[HSE06 on r2SCAN geometries] a-InGaZnO4 (low density, 5.24 g/cc), O atom (bonded to 1 In and 3 Zn; 3.14 Å from the defect) at an O vacancy holding one H (charge +1; as H on metal; the missing O was bonded to 2 In and 2 Zn; nearest metals Zn at 1.7 Å, In at 2.3 Å, Zn at 2.4 Å, In at 2.8 Å and Zn at 4.3 Å) (remark: such values missed their lab check; a learned potential made the glass; includes a lasting rearrangement of the glass): NQCC C_Q for ¹⁷O = 3.24 MHz